{"formula": "Sn on Ga's site with added H near the interface of amorphous SiO2 on amorphous InGaZnO4", "case": "6.3 Å into the amorphous InGaZnO4 from interface 1", "xc": "r2SCAN meta-GGA", "remark": "one site in one model; this method missed its lab check", "bond length O-H (q = +2) [angstrom]": 1.005, "harmonic wavenumber of the O-H stretching vibration for charge state +2 [cm^-1]": 2948, "anharmonic ν(O-H), q = +2 [cm^-1]": 2507, "harmonic O-D stretch wavenumber at charge state +2 [cm^-1]": 2146, "ν_anh(O-D), charge +2 [cm^-1]": 1921}
{"formula": "near-interface W_Ga plus H in an a-Al₂O₃/a-InGaZnO₄ stack", "case": "z = 2.4 Å into amorphous InGaZnO₄, with z = 0 at interface 1", "xc": "r2SCAN meta-GGA", "remark": "one site in one model; this method missed its lab check", "bond length O-H (q = +4) [angstrom]": 0.991, "harmonic wavenumber of the O-H stretching vibration for charge state +4 [cm^-1]": 3231, "anharmonic ν(O-H), q = +4 [cm^-1]": 2897, "harmonic O-D stretch wavenumber at charge state +4 [cm^-1]": 2352, "ν_anh(O-D), charge +4 [cm^-1]": 2179}